Calculated properties

Q: What does PBE0-D3(BJ) give for gaseous Al(N(CH3)2)2(EtCp)?
A: The shortest Al-C distance from center to ligand is 2.228 Å, the maximum Al-C bond length (center to ligand) is 2.301 Å, the central Al to ligand N bond distance is 1.805 Å, the IAO partial charge of the central Al atom is 1.20 e and the Bader charge on the central Al is 2.44 e.

Q: What does PBE0-D3(BJ) give for gaseous AlMeCl2(C2H4)?
A: The shortest Al-C bond length (center to ligand) is 1.938 Å, the maximum Al-C distance between the central atom and its ligands is 2.594 Å, the distance from the central Al to the ligand Cl atom is 2.119 Å, the IAO partial charge of the central Al atom is 1.03 e and the Bader charge of the central Al atom is 2.36 e.